Calculated properties

Q: What does r²SCAN give for tetragonal CaHfN$_2$ (space group P4$_3$2$_1$2, #96)?
A: The calculated density is 7.66 g/cm³, the decomposition energy ΔE$_d$ (compound minus competing phases) is 92 meV atom⁻¹ and the E$_{coh}$ is 6.23 eV/atom.

Q: What does r2SCAN+rVV10 give for monoclinic Cu$_2$GeHgS$_3$Te (space group Cm, #8)?
A: The calculated density is 6.00 g/cm³, the decomposition energy ΔE$_d$ (compound minus competing phases) is 69 meV atom⁻¹ and the E$_{coh}$ is 3.39 eV/atom.